rocksalt-structured AlN with 4.17% of its cation sites taken by Mg and 4.17% by Zr, stress-free, one quasi-random Al44Mg2Zr2N48 cell; HSE06 on r²SCAN+rVV10 geometries (remark: this method missed its lab check); computed band gap E_g (counting any defect levels): 3.88 eV
In-substituted wurtzite AlN (33.3% cation-site substitution), stress-free, one quasi-random Al32In16N48 cell; HSE06 on r²SCAN+rVV10 geometries (remark: this method missed its lab check); computed band gap E_g (counting any defect levels): 3.23 eV
orthorhombic Pca2₁ HfO2, (101) film at +3% biaxial strain; GGA-PBEsol (remark: not checked against measurements); computed band gap E_g: 4.26 eV
tetragonal polymorph of HfO2 (P42/nmc) with 6.25% of its cation sites taken by Al and 6.25% by Ta, clamped to the polar phase's (001) plane at 0% biaxial strain, in its own lowest orientation, one quasi-random Hf28Al2Ta2O64 cell; r²SCAN (remark: not checked against measurements; the tetragonal cell is distorted, and is tetragonal only on average); computed band gap E_g (counting any defect levels): 4.36 eV
polar orthorhombic (Pca21) ZrO2 with Mo on 12.5% of the cation sites and compensating vacancies on 6.25% of the cation sites, stress-free, one quasi-random Zr26Mo4O64 cell, lowest unconstrained path found for polarization reversal in 32 formula units; HSE06 on r²SCAN+rVV10 geometries; computed band gap E_g (at the transition state): 3.62 eV
polar orthorhombic (Pca21) Hf0.5Zr0.5O2 with Ce on 6.25% of the cation sites, (001) film at +2% biaxial strain, one quasi-random Hf15Zr15Ce2O64 cell, uniform polarization reversal with the polar and spacer layers swapping roles; HSE06 on r²SCAN+rVV10 geometries; computed band gap E_g (at the transition state): 3.93 eV
polar orthorhombic (Pca21) HfO2 with Ni on 3.12% of the cation sites and compensating vacancies on 1.56% of the O sites, stress-free, one quasi-random Hf31NiO63 cell, uniform polarization reversal with oxygen crossing the cation planes, through Pbcm; HSE06 on r²SCAN+rVV10 geometries; computed band gap E_g (at the transition state): 4.52 eV
polar orthorhombic HfO2 doped with 12.5% Ce (cation-site basis), dopant-ordered by filling adjacent cation planes perpendicular to the Pca2_1 c axis in turn, stress-free, Hf28Ce4O64 cell, lowest unconstrained path found for polarization reversal in 32 formula units; HSE06 on r²SCAN+rVV10 geometries; computed band gap E_g (at the transition state): 3.94 eV
Ga-substituted wurtzite Al0.67Sc0.33N (25% cation-site substitution), stress-free, one quasi-random Al20Sc16Ga12N48 cell; GGA-PBEsol (remark: the same calculation in HSE06 missed its lab check); computed band gap E_g (counting any defect levels): 3.18 eV
layered hexagonal (held flat) Al0.67Sc0.33N with Gd on 4.17% of the cation sites, stress-free, one quasi-random Al30Sc16Gd2N48 cell; GGA-PBEsol (remark: the same calculation in HSE06 missed its lab check; 4f levels left out); computed band gap E_g (counting any defect levels): 1.25 eV
wurtzite-type AlN with Y substituting 16.7% of the cations in c-axis-oriented columns, stress-free, Al40Y8N48 cell; GGA-PBEsol (remark: the same calculation in HSE06 missed its lab check); computed band gap E_g (counting any defect levels): 3.26 eV
tetragonal (P42/nmc) ZrO2 with Zn on 3.12% of the cation sites and compensating vacancies on 1.56% of the O sites, clamped to the polar phase's (111) plane at +2% biaxial strain, in its own lowest orientation, one quasi-random Zr31ZnO63 cell; HSE06 on r²SCAN+rVV10 geometries (remark: not checked against measurements; the tetragonal cell is distorted, and is tetragonal only on average); computed band gap E_g (counting any defect levels): 5.43 eV
antipolar Pbca phase of ZrO2 with 3.12% of the cations replaced by Y, another 3.12% by Ga and 1.56% of the O atoms removed for charge compensation, stress-free, one quasi-random Zr30YGaO63 cell; LDA (remark: not checked against measurements); computed band gap E_g (counting any defect levels): 3.69 eV
bilayer of PtSSe (S-Pt-Se from the bottom) on H-MoTe2 in AbA CaB stacking, sites lettered from the bottom, anions in capitals, strained to a common lattice; HSE06 on r²SCAN+rVV10 geometries (remark: not checked against measurements); computed band gap E_g: 0.75 eV
tetragonal ZrO2:Ti (P42/nmc, Ti at 6.25% of cations), clamped to the polar phase's (001) plane at -1% biaxial strain, in its own lowest orientation, one quasi-random Zr30Ti2O64 cell; HSE06 on r²SCAN+rVV10 geometries (remark: not checked against measurements); computed band gap E_g (counting any defect levels): 5.15 eV
monoclinic (P21/c) Hf0.5Zr0.5O2 with La on 6.25% of the cation sites and Ta on 6.25% of the cation sites, stress-free, one quasi-random Hf14Zr14La2Ta2O64 cell; GGA-PBEsol (remark: not checked against measurements); computed band gap E_g (counting any defect levels): 3.50 eV